First-principles data

formula & symmetry & system & functional & remark & atomic volume [A^3/atom] \\
\hline
ScSeCl & F-43m & - & rSCAN & - & 23 \\
cubic Ba2 Ir1 O6 Zn1 & Fm$\bar{3}$m & (001) in-plane biaxial strain of -1% & DFT (r2SCAN) & not the ground state & 13 \\